{"compound": "amorphous SiO2", "system": "one Cl2 molecule", "method": "transition-state theory on PBE0-D3(BJ) on r²SCAN+rVV10 geometries", "remark": "not checked against measurements; a learned potential made the glass; may hold only below about 10^2 Pa; uncertain by an order of magnitude or more; a real film may be far more permeable", "log10 of the permeability in mol/(m s Pa) (dilute gas, 25 °C, median over 5 cells)": -38.9}